r²SCAN+rVV10 gives the removal of one surface atom as GeBr2(g) on partially Br-substituted Ge(100)-(2×1):H (one H per dimer atom, 4.7 H nm⁻² exchanged for Br) (1.28 nm² cell) (remark: not checked against measurements; an upper bound) an E_rem, lowest value among the sites found, any ligands sourced from the surface of 3.96 eV.